Calculated properties

Compound & Case & Functional & Remark & Standard Gibbs energy change at 25 °C [kJ/mol] \\
\hline
aqueous conversion of [Zr(C3H2O4)(OH)2(H2O)3] (distorted pentagonal bipyramidal, singlet, ligand bound by 2 carboxyl O) to [Zr(C3H2O4)(OH)2(H2O)2] (octahedral, singlet, ligand bound by 2 carboxyl O) & balanced by liquid water; ligand, in any protonation state: malonate & r2SCAN-D4/SMD//B3LYP-D4 with no outer waters & not checked against measurements & -7.3 \\
aqueous conversion of [Zn(C3H4N2)(OH)(H2O)3]⁺ (trigonal bipyramidal, singlet, ligand bound by 1 ring N, protonated at ring N) to [Zn(C3H4N2)(OH)(H2O)2]⁺ (tetrahedral, singlet, ligand bound by 1 ring N, protonated at ring N) & balanced by liquid water; ligand, in any protonation state: imidazole & LC-ωPBE-D3(BJ)/SMD//B3LYP-D4 with no outer waters & not checked against measurements & -9.7 \\
aqueous conversion of [Ba(C2H4NO2)(H2O)8]⁺ (distorted tricapped trigonal prismatic, singlet, ligand bound by 1 carboxyl O) to [Ba(C2H4NO2)(H2O)6]⁺ (dodecahedral, singlet, ligand bound by 2 carboxyl O) & balanced by liquid water; ligand, in any protonation state: glycinate & PBE0-D3(BJ)/SMD//B3LYP-D4 with no outer waters & not checked against measurements & 2.8 \\
aqueous conversion of [Pb(HPO4)(H2O)3] (distorted pyramidal, with the ion at the apex, singlet, ligand bound by 1 phosphoryl O, protonated at phosphoryl O) to [Pb(HPO4)(H2O)4] (square pyramidal, singlet, ligand bound by 1 phosphoryl O, protonated at phosphoryl O) & balanced by liquid water; ligand, in any protonation state: phosphate & r2SCAN-D4/SMD//B3LYP-D4 with no outer waters & not checked against measurements & 9.4 \\
the aqueous conversion of [MoF3(OH)2(H2O)]⁻ (distorted octahedral, triplet) to [MoOF3(H2O)2]⁻ (octahedral, singlet) & balanced by liquid water & PBE0-D3(BJ)/SMD//B3LYP-D4 with no outer waters & not checked against measurements & 64.4 \\
aqueous conversion of [Hf(C6H4O2)(OH)4]²⁻ (octahedral, singlet, ligand bound by 2 phenolic O) to [Hf(C6H5O2)(OH)5]²⁻ (octahedral, singlet, ligand bound by 1 phenolic O, protonated at phenolic O) & balanced by liquid water; ligand, in any protonation state: catecholate & LC-ωPBE-D3(BJ)/SMD//B3LYP-D4 with no outer waters & not checked against measurements & 28.0 \\
the aqueous conversion of [Ga(NH3)2(OH)(H2O)3]²⁺ (octahedral, singlet) to [Ga(NH3)2(OH)(H2O)2]²⁺ (trigonal bipyramidal, singlet) & balanced by liquid water & ωB97M-V/SMD//B3LYP-D4 with no outer waters & not checked against measurements & 2.0 \\
aqueous conversion of [Mg(C2H4NO2)(H2O)4]⁺ (octahedral, singlet, ligand bound by 1 amine N and 1 carboxyl O) to [Mg(C2H4NO2)(H2O)5]⁺ (octahedral, singlet, ligand bound by 1 carboxyl O) & balanced by liquid water; ligand, in any protonation state: glycinate & PBE0-D3(BJ)/SMD//B3LYP-D4 with no outer waters & not checked against measurements & 19.4 \\
the aqueous conversion of [Sn(C2H8N2)(H2O)2]²⁺ (distorted seesaw, singlet, ligand bound by 2 amine N) to [Sn(C2H9N2)(OH)(H2O)3]²⁺ (square pyramidal, singlet, ligand bound by 1 amine N, protonated at amine N) & balanced by liquid water; ligand, in any protonation state: ethylenediamine & PBE0-D3(BJ)/SMD//B3LYP-D4 with no outer waters & not checked against measurements & 20.3 \\
aqueous conversion of [FeF(OH)(H2O)4] (octahedral, quintet) to [FeF(OH)(H2O)3] (square pyramidal, quintet) & balanced by liquid water & ωB97M-V/SMD//B3LYP-D4 with no outer waters & not checked against measurements & -2.0 \\
aqueous conversion of [Ni(NH3)5(H2O)]²⁺ (octahedral, triplet) to [Ni(NH3)5]²⁺ (square pyramidal, triplet) & balanced by liquid water & LC-ωPBE-D3(BJ)/SMD//B3LYP-D4 with no outer waters & not checked against measurements & 6.9 \\
aqueous conversion of [Zr(H3SiO4)2(OH)2(H2O)3] (pentagonal bipyramidal, singlet, ligand bound by 2 O, protonated at O ×6) to [Zr(H3SiO4)2(OH)2(H2O)2] (octahedral, singlet, ligand bound by 2 O, protonated at O ×6) & balanced by liquid water; ligand, in any protonation state: silicate & PBE0-D3(BJ)/SMD//B3LYP-D4 with no outer waters & not checked against measurements & -24.4 \\